Simulation summary

Zn3BeSe4 in I-42m, N on Se's site, in the growth that favours it most; r2SCAN with HSE06 band edges; defect formation enthalpy with the Fermi energy at midgap 2.18 eV
InTe in R3̄m, substitutional O on the Te site, in the growth limit that most favours this defect; r2SCAN+rVV10 with HSE06 band edges; defect formation enthalpy with the Fermi energy at midgap 1.21 eV